When an H on metal at an O vacancy holding two H (charge 0) in amorphous In-Ga oxide (In:Ga = 1:5) is calculated with HSE06 on r2SCAN geometries (remark: such values missed their lab check, which had only other elements; a learned potential made the glass; some sites include a lasting rearrangement of the glass), the size of the quadrupole coupling C_Q of ²H (mean over 16 sites) is 0.071 MHz, the size of the quadrupole coupling C_Q of ²H (lowest of 16 sites) is 0.040 MHz, the size of the quadrupole coupling C_Q of ²H (highest of 16 sites) is 0.102 MHz, the scatter (1σ) of the size of the quadrupole coupling C_Q of ²H (over 16 sites) is 0.019 MHz, the size of the quadrupole coupling C_Q of ²H (mean over the 5 sites where it's bonded to 1 Ga) is 0.074 MHz and the size of the quadrupole coupling C_Q of ²H (mean over the 7 sites where it's bonded to 2 Ga) is 0.072 MHz.
When a hydroxyl's H at interstitial H (charge -1; with two electrons trapped on metals) in amorphous In-Ga-Zn oxide (In:Ga:Zn = 4:2:3) is calculated with r²SCAN (remark: such values missed their lab check, which had only other elements; a learned potential made the glass; most sites may ionize in a larger cell; some sites include a lasting rearrangement of the glass; most sites are probably less stable than at charge +1), the size of the quadrupole coupling C_Q of ²H (mean over the 6 sites where its O is bonded to 2 In and 1 Zn) is 0.242 MHz.
When an H on metal at an O vacancy holding one H (charge +1) in amorphous In-Ga mixed oxide with a molar In-to-Ga ratio of 2:1 is calculated with LAK on r2SCAN geometries (remark: such values missed their lab check, which had only other elements; a learned potential made the glass; some sites aren't minima in HSE06; some sites include a lasting rearrangement of the glass), the size of the quadrupole coupling C_Q of ²H (mean over 24 sites) is 0.055 MHz, the size of the quadrupole coupling C_Q of ²H (lowest of 24 sites) is 0.030 MHz, the size of the quadrupole coupling C_Q of ²H (highest of 24 sites) is 0.083 MHz, the scatter (1σ) of the size of the quadrupole coupling C_Q of ²H (over 24 sites) is 0.017 MHz, the size of the quadrupole coupling C_Q of ²H (mean over the 5 sites where it's bonded to 2 In) is 0.052 MHz and the size of the quadrupole coupling C_Q of ²H (mean over the 4 sites where it's bonded to 2 In and 1 Ga) is 0.049 MHz.
When a hydroxyl's H at interstitial H (charge -1; with two electrons trapped on metals) in amorphous 2:1:3 indium-gallium-zinc oxide is calculated with HSE06 on r2SCAN geometries (remark: such values missed their lab check, which had only other elements; a learned potential made the glass; most sites may ionize in a larger cell; some sites aren't minima in HSE06; most sites include a lasting rearrangement of the glass; most sites are probably less stable than at charge +1), the size of the quadrupole coupling C_Q of ²H (mean over 29 sites) is 0.217 MHz, the size of the quadrupole coupling C_Q of ²H (lowest of 29 sites) is 0.089 MHz, the size of the quadrupole coupling C_Q of ²H (highest of 29 sites) is 0.307 MHz, the scatter (1σ) of the size of the quadrupole coupling C_Q of ²H (over 29 sites) is 0.060 MHz, the size of the quadrupole coupling C_Q of ²H (mean over the 5 sites where its O is bonded to 2 In and 1 Zn) is 0.200 MHz and the size of the quadrupole coupling C_Q of ²H (mean over the 6 sites where its O is bonded to 1 In and 2 Zn) is 0.254 MHz.
When a hydroxyl's H at an O vacancy holding two H (charge +2) in amorphous InGaZnO4 generated with a cooling rate of 3 K/ps is calculated with HSE06 on r2SCAN geometries (remark: such values missed their lab check, which had only other elements; a learned potential made the glass; some sites include a lasting rearrangement of the glass), the size of the quadrupole coupling C_Q of ²H (mean over 8 sites) is 0.239 MHz, the size of the quadrupole coupling C_Q of ²H (lowest of 8 sites) is 0.147 MHz, the size of the quadrupole coupling C_Q of ²H (highest of 8 sites) is 0.296 MHz and the scatter (1σ) of the size of the quadrupole coupling C_Q of ²H (over 8 sites) is 0.048 MHz.
We ran HSE06 on r2SCAN geometries on a hydroxyl's H at interstitial H (charge +1) in amorphous Ga2O3 (a-Ga2O3) (remark: such values missed their lab check, which had only other elements; a learned potential made the glass; some sites include a lasting rearrangement of the glass) and found that its size of the quadrupole coupling C_Q of ²H (mean over 31 sites) is 0.241 MHz, its size of the quadrupole coupling C_Q of ²H (lowest of 31 sites) is 0.142 MHz, its size of the quadrupole coupling C_Q of ²H (highest of 31 sites) is 0.295 MHz, its scatter (1σ) of the size of the quadrupole coupling C_Q of ²H (over 31 sites) is 0.045 MHz, its size of the quadrupole coupling C_Q of ²H (mean over the 26 sites where its O is bonded to 2 Ga) is 0.243 MHz and its size of the quadrupole coupling C_Q of ²H (mean over the 5 sites where its O is bonded to 3 Ga) is 0.231 MHz.
We ran r²SCAN on an H on metal at an O vacancy holding one H (charge -1; with two electrons trapped on metals) in amorphous 1:2:1 indium-gallium-zinc oxide (remark: such values missed their lab check, which had only other elements; a learned potential made the glass; some sites may ionize in a larger cell; some sites aren't minima in HSE06; some sites include a lasting rearrangement of the glass; most sites are probably less stable than at charge +1) and found that its size of the quadrupole coupling C_Q of ²H (mean over the 5 sites where it's bonded to 1 Ga and 1 Zn) is 0.076 MHz and its size of the quadrupole coupling C_Q of ²H (mean over the 6 sites where it's bonded to 1 In and 1 Zn) is 0.060 MHz.
We ran LAK on r2SCAN geometries on an H on metal at an O vacancy holding two H (charge 0) in amorphous Ga-Zn oxide (Ga:Zn = 2:1) (remark: such values missed their lab check, which had only other elements; a learned potential made the glass) and found that its size of the quadrupole coupling C_Q of ²H (mean over 16 sites) is 0.082 MHz, its size of the quadrupole coupling C_Q of ²H (lowest of 16 sites) is 0.055 MHz, its size of the quadrupole coupling C_Q of ²H (highest of 16 sites) is 0.100 MHz, its scatter (1σ) of the size of the quadrupole coupling C_Q of ²H (over 16 sites) is 0.012 MHz, its size of the quadrupole coupling C_Q of ²H (mean over the 5 sites where it's bonded to 1 Ga) is 0.080 MHz and its size of the quadrupole coupling C_Q of ²H (mean over the 3 sites where it's bonded to 2 Ga) is 0.097 MHz.